the first transition state in the aqueous cleavage of the Si-As bond of SiH2(OH)-AsH2 (a cluster model of arsenic-doped silicon) by F⁻ with NH4⁺, 3 further explicit waters, etchant at 1 mol/L, its parts already together, associative path; at this point: Si-F forms; ωB97M-V/SMD//B3LYP-D4; Si-As Wiberg bond order (bond to the leaving group) 0.93; intrinsic atomic orbital charge on the central Si 0.99 e; intrinsic atomic orbital charge on the leaving As -0.13 e; Si-F Wiberg bond order (forming bond) 0.20
the first intermediate in the aqueous oxidation of the Si-As bond of SiH2(OH)-AsH2 (a cluster model of arsenic-doped silicon) by H2O2 with HCl, 3 further explicit waters, etchant at 1 mol/L, its parts already together, multistep oxidation; at this point: adduct; ωB97M-V/SMD//B3LYP-D4; Si-As Wiberg bond order (bond to the leaving group) 0.97; intrinsic atomic orbital charge on the central Si 0.89 e; intrinsic atomic orbital charge on the leaving As -0.07 e